Simulation summary

clean copper (100) surface, ordered monolayer of the carboxylic acid C13H26O2 (R-COOH → RCOO* + ½ H2, R = dodecyl)
functional: BEEF-vdW on rev-vdW-DF2 geometries
remark: not checked against measurements; a small difference, which magnifies errors
grafting energy per additional molecule between grafting densities of 3.94 and 4.51 nm⁻² (negative = favourable): -3.0 eV
grafting energy per additional molecule between grafting densities of 4.51 and 5.26 nm⁻² (negative = favourable): 0.2 eV

aminated (001) facet of monoclinic HfO2 with bridge sites occupied by NH2 at 3.8 groups/nm² and OH at 3.8 groups/nm², inhibitor layer of aniline (bound by aniline + NH2* → C6H6N* + NH3), supercell area of 1.06 nm²
functional: HSE06-D3(BJ)//r2SCAN+rVV10
remark: r2SCAN+rVV10 missed its lab check on layers' densities and losses; the slab has a lower form
incremental reaction energy per molecule from 0 to 0.9 molecules per nm²: -0.16 eV
incremental reaction energy per molecule from 0.9 to 1.9 molecules per nm²: -0.25 eV
incremental reaction energy per molecule from 1.9 to 2.8 molecules per nm²: -0.26 eV
incremental reaction energy per molecule from 2.8 to 3.8 molecules per nm²: -0.37 eV

pristine W(110), inhibitor layer of 1-hexene (bound by BuCHCH2 → C6H11* + ½ H2), supercell area of 1.48 nm²
functional: r2SCAN+rVV10
remark: this method missed its lab check on layers' densities and losses
incremental reaction energy per molecule from 0 to 0.7 molecules per nm²: -2.25 eV
incremental reaction energy per molecule from 0.7 to 1.3 molecules per nm²: -2.39 eV
incremental reaction energy per molecule from 1.3 to 2 molecules per nm²: -1.73 eV
incremental reaction energy per molecule from 2 to 2.7 molecules per nm²: -2.15 eV
incremental reaction energy per molecule from 2.7 to 3.4 molecules per nm²: -0.46 eV
incremental reaction energy per molecule from 3.4 to 4 molecules per nm²: 0.03 eV

bare (100) face of TiN, inhibitor layer of butylsilane (bound by SiH3(nBu) → SiC4H11* + ½ H2), supercell area of 1.78 nm²
functional: optB88-vdW//r2SCAN+rVV10
remark: r2SCAN+rVV10 missed its lab check on layers' densities and losses; its electronic state is in doubt
incremental reaction energy per molecule from 2.2 to 3.4 molecules per nm²: -0.28 eV
incremental reaction energy per molecule from 3.4 to 3.9 molecules per nm²: -0.43 eV
incremental reaction energy per molecule from 3.9 to 4.5 molecules per nm²: -0.39 eV
incremental reaction energy per molecule from 4.5 to 5 molecules per nm²: -0.64 eV